First-principles data

Formula & Space group & Case & Theory & Result \\
\hline
YbNaS$_{2}$(11$\bar{2}$0) & R$\bar{3}$m & 5.8 Å thick film & r²SCAN & average distance from each atom to its closest neighbor 2.639 Å; z$_{max}$ − z$_{min}$ of the slab's atomic positions 3.953 Å; shortest interatomic distance d$_{min}$ 2.544 Å \\
Zn$_{4}$CdMgO$_{6}$(010) & Cm & 10.0 Å thick film & PBE & average distance from each atom to its closest neighbor 1.967 Å; z$_{max}$ − z$_{min}$ of the slab's atomic positions 8.853 Å; shortest interatomic distance d$_{min}$ 1.871 Å \\
WTaN$_{2}$(11$\bar{2}$0) & P$\bar{6}$m2 & 4.3 Å thick film & r²SCAN & average distance from each atom to its closest neighbor 2.101 Å; z$_{max}$ − z$_{min}$ of the slab's atomic positions 2.773 Å; shortest interatomic distance d$_{min}$ 2.070 Å \\
hexagonal La$_{2}$O$_{2}$S(10$\bar{1}$1) & - & 12.4 Å thick film & r²SCAN & average distance from each atom to its closest neighbor 2.496 Å; z$_{max}$ − z$_{min}$ of the slab's atomic positions 10.78 Å; shortest interatomic distance d$_{min}$ 2.307 Å \\
NbVO5 & Cm & (010) surface, 3.7 Å film & PBE & average distance from each atom to its closest neighbor 1.744 Å; z$_{max}$ − z$_{min}$ of the slab's atomic positions 2.745 Å; shortest interatomic distance d$_{min}$ 1.611 Å \\
CsCl-type PdMg(110) & - & 9.0 Å thick film & PBE & average distance from each atom to its closest neighbor 2.718 Å; z$_{max}$ − z$_{min}$ of the slab's atomic positions 6.958 Å; shortest interatomic distance d$_{min}$ 2.673 Å \\
AlKF$_{4}$(100) & I$\bar{4}$m2 & 14.6 Å thick film & PBE & average distance from each atom to its closest neighbor 1.875 Å; z$_{max}$ − z$_{min}$ of the slab's atomic positions 13.85 Å; shortest interatomic distance d$_{min}$ 1.679 Å \\
SnZnSb$_{2}$(110) & I$\bar{4}$2d & 6.7 Å thick film & r²SCAN & average distance from each atom to its closest neighbor 2.684 Å; z$_{max}$ − z$_{min}$ of the slab's atomic positions 4.991 Å; shortest interatomic distance d$_{min}$ 2.625 Å \\
RuCuAl4 & P21/m & (100) surface, 12.4 Å film & PBEsol & average distance from each atom to its closest neighbor 2.480 Å; z$_{max}$ − z$_{min}$ of the slab's atomic positions 10.71 Å; shortest interatomic distance d$_{min}$ 2.470 Å \\
Sb$_{4}$S$_{3}$Te$_{3}$ & Cm & freestanding sheet, thickness 1 layer & PBE+D3(BJ) & average distance from each atom to its closest neighbor 2.750 Å; thickness between the outermost atoms 7.486 Å; lattice parameter a 4.059 Å; b-axis length 6.984 Å \\
3R-WS$_{2}$ & R3m & freestanding sheet, 4L & PBE+D3(BJ) & average distance from each atom to its closest neighbor 2.408 Å; thickness between the outermost atoms 21.31 Å; average interlayer distance d 6.054 Å \\
NbSi$_{3}$C$_{4}$(11$\bar{2}$0) & R3m & 7.8 Å thick film & r²SCAN & average distance from each atom to its closest neighbor 1.860 Å; z$_{max}$ − z$_{min}$ of the slab's atomic positions 6.537 Å; shortest interatomic distance d$_{min}$ 1.774 Å \\
Pd & Fm-3m & (110) surface, 7.0 Å film & PBE & average distance from each atom to its closest neighbor 2.706 Å; z$_{max}$ − z$_{min}$ of the slab's atomic positions 5.393 Å; shortest interatomic distance d$_{min}$ 2.696 Å \\
AlGa$_{3}$As$_{4}$(11$\bar{2}$0) & P3m1 & 4.0 Å thick film & PBEsol & average distance from each atom to its closest neighbor 2.408 Å; z$_{max}$ − z$_{min}$ of the slab's atomic positions 2.485 Å; shortest interatomic distance d$_{min}$ 2.406 Å \\
GeSiN2O & P21 & (100) surface, 9.7 Å film & PBE & average distance from each atom to its closest neighbor 1.691 Å; z$_{max}$ − z$_{min}$ of the slab's atomic positions 8.142 Å; shortest interatomic distance d$_{min}$ 1.611 Å \\
ZrCuSi2 & P4/nmm & (100) surface, 7.4 Å film & PBEsol & average distance from each atom to its closest neighbor 2.445 Å; z$_{max}$ − z$_{min}$ of the slab's atomic positions 5.689 Å; shortest interatomic distance d$_{min}$ 2.254 Å \\
white tin (Sn) & - & (110)-oriented surface, 4.1 Å thick film & PBEsol & average distance from each atom to its closest neighbor 2.916 Å; z$_{max}$ − z$_{min}$ of the slab's atomic positions 1.913 Å; shortest interatomic distance d$_{min}$ 2.916 Å \\
GaInPSb(11$\bar{2}$0) & R3m & 4.2 Å thick film & PBEsol & average distance from each atom to its closest neighbor 2.445 Å; z$_{max}$ − z$_{min}$ of the slab's atomic positions 3.204 Å; shortest interatomic distance d$_{min}$ 2.294 Å \\
LiAuTe$_{4}$(010) & P2/c & 4.4 Å thick film & PBEsol & average distance from each atom to its closest neighbor 2.608 Å; z$_{max}$ − z$_{min}$ of the slab's atomic positions 3.439 Å; shortest interatomic distance d$_{min}$ 2.582 Å \\
NbTa(100) & P2$_{1}$/m & 8.4 Å thick film & PBEsol & average distance from each atom to its closest neighbor 2.694 Å; z$_{max}$ − z$_{min}$ of the slab's atomic positions 7.033 Å; shortest interatomic distance d$_{min}$ 2.603 Å \\
cubic K$_{3}$Sb(110) & Fm$\bar{3}$m & 17.4 Å thick film & LDA & average distance from each atom to its closest neighbor 3.434 Å; z$_{max}$ − z$_{min}$ of the slab's atomic positions 15.54 Å \\
TiSi & - & thin (010)-oriented layer, around 7 angstroms thick, outermost silicon swapped out for aluminum & PBE & average distance from each atom to its closest neighbor 2.528 Å; thickness between the outermost atoms 6.155 Å; nearest-neighbour separation between a substitutional atom and the host film 2.662 Å \\
VTaN$_{2}$(11$\bar{2}$0) & P$\bar{6}$m2 & 4.3 Å thick film & PBE & average distance from each atom to its closest neighbor 2.014 Å; z$_{max}$ − z$_{min}$ of the slab's atomic positions 2.820 Å; shortest interatomic distance d$_{min}$ 1.939 Å \\
Sr2CuO3 & Immm & (001) surface, 19.1 Å film & PBE & average distance from each atom to its closest neighbor 2.158 Å; z$_{max}$ − z$_{min}$ of the slab's atomic positions 16.64 Å; shortest interatomic distance d$_{min}$ 1.954 Å \\